formula  space group  system  functional  remark  result
Al<sub>3</sub>YN<sub>4</sub>  Cm  Ce<sub>Y</sub> defect, an ordered alloy  HSE06  less sure for a partly filled d or f shell; the host's gap may be too narrow; not checked against measurements  transition level above valence band (+1/0) 2.28 eV; transition level below conduction band (+1/0) 1.45 eV
α-Al2O3  R-3c  Cl on O's site next to N on O's site, in its lowest form at each charge  r²SCAN  its two charges lie on unlike sites or axes; not checked against measurements  transition level above valence band (+1/0) 1.91 eV; pressure coefficient of the transition level's height above the valence band (+1/0) 1 meV/GPa; pressure coefficient of the transition level's depth below the conduction band (+1/0) 48 meV/GPa
4H-carborundum  -  Ge<sub>Si</sub>-F<sub>C</sub> pair, in its lowest form at each charge  DD-r2SCAN  not checked against measurements  transition level above valence band (+1/0) 2.99 eV; pressure coefficient of the transition level's height above the valence band (+1/0) 12 meV/GPa; pressure coefficient of the transition level's depth below the conduction band (+1/0) -9 meV/GPa
zinc monoxide (ZnO)  -  Si<sub>Zn</sub>-Ag<sub>Zn</sub> pair, in its lowest form at each charge  HSE06  not checked against measurements  transition level above valence band (+2/+1) 0.44 eV; pressure coefficient of the transition level's height above the valence band (+2/+1) -6 meV/GPa; pressure coefficient of the transition level's depth below the conduction band (+2/+1) 23 meV/GPa
cubic Sc2O3  Ia-3  N on O's site, net spin 0 μB at charge +1 and 1 μB at charge 0  HSE06  -  transition level above valence band (+1/0) 1.88 eV; transition level below conduction band (+1/0) 3.83 eV
an adatom of Au on free-standing monolayer WSe2 (2H) under 4% biaxial tension  -  -  r2SCAN+rVV10+SOC  such values missed their lab check  transition level above valence band (+1/0) -0.05 eV; transition level below conduction band (+1/0) 1.02 eV; transition level relative to the vacuum level (+1/0) -5.32 eV; transition level above valence band (0/-1) 1.19 eV; transition level below conduction band (0/-1) -0.23 eV; transition level relative to the vacuum level (0/-1) -4.07 eV
hafnium dioxide (HfO<sub>2</sub>)  Pca2<sub>1</sub>  Mn<sub>i</sub> defect  HSE06  a lower state may be missing; less sure for a partly filled d or f shell; a charge may not be stable; the host's gap may be too narrow; this method missed its lab check  transition level above valence band (+1/0) 4.62 eV; transition level below conduction band (+1/0) 1.47 eV; transition level above valence band (0/-1) 4.74 eV; transition level below conduction band (0/-1) 1.35 eV
zircon-type ZrSiO<sub>4</sub>  -  Ce<sub>Zr</sub> defect  G0W0@r2SCAN + r2SCAN relaxation energies  less sure for a partly filled d or f shell; may be too deep; the host's gap may be too narrow; a doubtful quasiparticle; not converged with the cell's size; not checked against measurements  transition level above valence band (0/-1) 3.82 eV
zinc interstitial in amorphous ZrSiO<sub>4</sub>  -  mean over cells' lowest sites  r2SCAN+rVV10 on r2SCAN geometries  not checked against measurements; a learned potential made the glass  transition level above valence band (+2/0) 3.25 eV
O interstitial in low-density amorphous InGaZnO<sub>4</sub> (5.24 g/cm³)  -  at a site where it rests at charge 0 as a peroxide ion, with O bonded to Ga at 1.89 Å, Zn at 2.11 Å, and O bonded to Ga at 1.93 Å, Zn at 2.18 Å  r²SCAN  a learned potential made the glass; not checked against measurements, and a related check on crystals missed; a single hole may be bound too weakly; one site in one model; includes a lasting rearrangement of the glass; a lower form of another sort isn't counted; the holes would rather be in the valence band  transition level above valence band (-1/-2) -0.25 eV
Zn<sub>3</sub>MgSe<sub>4</sub>  P-43m  Nb<sub>Zn</sub> defect, an ordered alloy  HSE06  less sure for a partly filled d or f shell; a charge may not be stable; the host's gap may be too narrow  transition level above valence band (+3/+2) 0.07 eV; transition level below conduction band (+3/+2) 2.57 eV
hafnium zirconate (HfZrO<sub>4</sub>)  P2<sub>1</sub>  Rh<sub>Zr</sub> defect, an ordered alloy  DD-RSH-CAM  less sure for a partly filled d or f shell  transition level above valence band (-2/-3) 4.99 eV; transition level below conduction band (-2/-3) 1.73 eV
cubic lanthanum(III) oxide  Ia-3  W<sub>i</sub> defect  r2SCAN with HSE06 band edges  a lower state may be missing; spin-orbit coupling matters here, and is left out; less sure for a partly filled d or f shell; r2SCAN misplaces the host's 4f levels; a charge may not be stable; the host's gap may be too narrow  transition level above valence band (+3/+2) 3.22 eV; transition level below conduction band (+3/+2) 1.70 eV; transition level above valence band (+2/+1) 3.33 eV; transition level below conduction band (+2/+1) 1.60 eV
monoclinic ZrO2  P21/c  Ti on Zr's site next to a vacancy of O, in its lowest form at each charge  r²SCAN  not checked against measurements  transition level above valence band (+2/+1) 2.66 eV; pressure coefficient of the transition level's height above the valence band (+2/+1) 5 meV/GPa; pressure coefficient of the transition level's depth below the conduction band (+2/+1) -5 meV/GPa
rutile germanium oxide  P4<sub>2</sub>/mnm  V<sub>O</sub>-Al<sub>Ge</sub> pair, in its lowest form at each charge  r²SCAN  its two charges lie on unlike sites or axes; not checked against measurements  transition level above valence band (+1/-1) 1.96 eV; pressure coefficient of the transition level's height above the valence band (+1/-1) 3 meV/GPa; pressure coefficient of the transition level's depth below the conduction band (+1/-1) 49 meV/GPa
ceria (cerium(IV) oxide)  Fm-3m  V<sub>O</sub> defect, net spin 1 μB at charge +1 and 2 μB at charge 0  HISS  this method missed its lab check  transition level above valence band (+1/0) 3.06 eV; transition level below conduction band (+1/0) 1.21 eV
CdMg<sub>3</sub>Te<sub>4</sub>  P-43m  Cr<sub>Cd</sub> defect, an ordered alloy  DD-RSH-CAM  spin-orbit coupling matters here, and is left out; less sure for a partly filled d or f shell; a charge may not be stable; this method missed its lab check  transition level above valence band (+1/0) 0.05 eV; transition level below conduction band (+1/0) 3.31 eV
cubic strontium titanium oxide  -  Ir<sub>Ti</sub> defect  r2SCAN with HSE06 band edges  not converged with the cell's size; spin-orbit coupling matters here, and is left out; less sure for a partly filled d or f shell; the host's gap is unsure  transition level above valence band (+3/+2) 0.59 eV; transition level below conduction band (+3/+2) 2.74 eV
ZnMgO<sub>2</sub>  Pmc2<sub>1</sub>  B<sub>O</sub> defect, an ordered alloy, on the 2a site with 2 Mg + 2 Zn neighbours at a mean 1.98 Å  HSE06  an unsure finite-size correction; the host's gap may be too narrow  transition level above valence band (+5/+3) 1.50 eV; transition level below conduction band (+5/+3) 2.37 eV
an extra Ti atom in silicon-rich hydrogenated amorphous silicon nitride (SiN:H) with 13% H  -  mean over cells' lowest sites  PBEsol on r2SCAN geometries  not checked against measurements; the glass is a bond-switching model; this method may prefer other sites  transition level above valence band (+2/+1) 0.27 eV
cubic diamond (carbon)  -  Re<sub>C</sub> defect, net spin 2 μB at charge +1 and 1 μB at charge 0  HISS  this method missed its lab check  transition level above valence band (+1/0) 1.93 eV; transition level below conduction band (+1/0) 4.09 eV
yttrium interstitial in amorphous SiBCN with 8% hydrogen  -  mean over cells' lowest sites  HSE06 on r2SCAN geometries  not checked against measurements; the glass is a bond-switching model; the guest binds to a flaw of the glass in some cells; a charge between them is left out, as it didn't stay on the guest  transition level above valence band (+3/+1) 0.71 eV
quartz (silicon(IV) oxide)  P3<sub>2</sub>21  Ga<sub>Si</sub>-As<sub>Si</sub> pair, in its lowest form at each charge  HSEsol  the pair may not be bound; its two charges lie on unlike sites or axes; not checked against measurements  transition level above valence band (0/-2) 5.48 eV; pressure coefficient of the transition level's height above the valence band (0/-2) 65 meV/GPa; pressure coefficient of the transition level's depth below the conduction band (0/-2) 39 meV/GPa
wurtzite BeO  P63mc  interstitial Ti  HSE06  a lower state may be missing; less sure for a partly filled d or f shell; the host's gap may be too narrow; the guest may have taken a host atom's site; this method missed its lab check  transition level above valence band (+4/+3) 2.12 eV; transition level below conduction band (+4/+3) 7.44 eV; transition level above valence band (+3/+2) 3.62 eV; transition level below conduction band (+3/+2) 5.95 eV; transition level above valence band (0/-3) 7.99 eV; transition level below conduction band (0/-3) 1.57 eV